Computed values

Ge7C (space group Amm2, #38), -1.6% biaxial strain in the (001) plane by HSE06 → density of states within about 0.2 eV of the Fermi energy 0.043 states/eV per atom, E(ε) − E(0) 5.154 meV/atom, ⟨σ_∥⟩ (tension positive) -2.689 GPa
La-Cu-In compound La4CuIn3 (space group Pmm2, #25), +1% uniaxial strain along [010] by PBEsol → density of states within about 0.2 eV of the Fermi energy 1.026 states/eV per atom, E(ε) − E(0) 0.218 meV/atom, uniaxial stress (tension positive) 0.268 GPa
WMo (space group P21/m) by TPSS → density of states within about 0.2 eV of the Fermi energy 0.530 states/eV per atom, mean Fermi speed 7.244 10⁵ m/s
zinc-blende InBi by HSE06 → density of states within about 0.2 eV of the Fermi energy 0.022 states/eV per atom
tungsten hafnium tantalum carbide WHfTaC3 (space group Imm2, #44) by HSEsol → density of states within about 0.2 eV of the Fermi energy 0.271 states/eV per atom
Rh-Pt-Zn compound RhPt2Zn (space group I-4m2, #119) by MS2 → density of states within about 0.2 eV of the Fermi energy 1.214 states/eV per atom, mean Fermi speed 2.187 10⁵ m/s
Sc-Y-Ag compound ScY3Ag2 (space group P4/mmm, #123) by SG4 → density of states within about 0.2 eV of the Fermi energy 1.002 states/eV per atom
Ba-Mg-Ga-Al compound BaMgGa2Al (space group I-4m2, #119) by HSE06 → density of states within about 0.2 eV of the Fermi energy 0.290 states/eV per atom, shear modulus (VRH average) 38.32 GPa, Young's modulus E in the Hill approximation 90.91 GPa, elastic stiffness c11 88.98 GPa, elastic stiffness c12 28.25 GPa, elastic stiffness c13 29.53 GPa